With rev-vdW-DF2, we obtain for the ZrSSe-on-SnSe2 bilayer, AbC AbC stacked, with the ZrSSe layer ordered S-Zr-Se upward (stacking notation starts at the bottom, capitals mark anions, common in-plane lattice imposed on the layers) (remark: not checked against measurements) an electrostatic potential offset between vacuum plateaus (top minus bottom) of -31.4 mV, an interlayer shear mode (SM) frequency for rigid layers of 15.4 cm-1 and a wavenumber of the rigid-layer breathing mode of 31.8 cm-1.